First-principles data

crystal  symmetry  method  formation enthalpy [eV/atom]  expt.
tetragonal Pt2Si  -  r²SCAN  -0.77  formation enthalpy = -213 kJ/mol (298 K)
Ru3Ni2Si5  R-3m  r²SCAN  -0.35  -